Calculated properties

| compound | case | method | remark | result |
|---|---|---|---|---|
| HfO2:Al,W (12.5 and 6.25 cat%, respectively) in the monoclinic P21/c phase | no applied stress, one SQS realization with cell contents Hf26Al4W2O64 | DFT (r2SCAN) | not checked against measurements | shortest cell edge in the pseudocubic setting 5.070 Å; pseudocubic lattice parameter bpc, with apc ≤ bpc ≤ cpc 5.085 Å; longest pseudocubic axis 5.313 Å |
| bare Co(0001) | band of the Co-S stretch of S bonded to C and three Co (mixed with the skeletal bend at S bonded to C and three Co; skeletal bend at Co bonded to 9 Co and S; the higher in wavenumber of 2 such; one mode per cell) at the reacting site after the step EtSH → SEt* + H* (EtSH dissociates at a bond to H), 0.8 nm² cell | r2SCAN+rVV10 | the product may have lower forms | average length of the stretching bonds 2.224 Å; bond-parallel Cartesian force constant k∥ between the two bonded atoms 5.2 eV/Å²; weight of the assigned motion in the band 23 % |
| fluorinated wurtzite ZnO(0001) with 5.6 bridging F per nm² | etch step *ZnF + *O + HF(g) + HF(g) → *ZnF-F + *O-H + HF(g), where F is shared with Zn and Zn (HF splitting its H-F bond over ZnF and O, with a second HF as the proton's relay), site containing one O initially bound to Zn atoms 1.95, 2.01, 2.04 and 2.05 Å away, 1.08 nm² slab cell | r2SCAN+rVV10 | the polar slab has an unscreened field | ZPE(separated products) − ZPE(separated reactants) 0.11 eV |
| an S vacancy with added 2 H near the interface of amorphous Al2O3 on monolayer MoS2 | 1.5 Å into the monolayer MoS2 from interface 1 | HISS | one site in one model; shallow levels aren't counted | most stable charge state for EF at the valence band maximum of monolayer MoS2 2 e; stable charge state with the Fermi level at the conduction band minimum of monolayer MoS2 0.00 e |